Calculated properties

Calculations on the recoil ejection of HfCl4 from the surface of Cl-modified a-HfO2 (O → 2 Cl, 2.5 per nm²), initially bare (whole-group outward normal kick of HfCl4 (shared ligands counted), surface bonds 2 Hf-O + 4 Cl-Hf, Hf depth 2.38 Å below the highest atom, 1.19 nm² cell at 0 K) with HSE06 on r2SCAN geometries (remark: not checked against measurements; a learned potential made the glass) yield a rigid separation energy of neutral HfCl4 from the surface (no atoms relaxed) of 13.97 eV.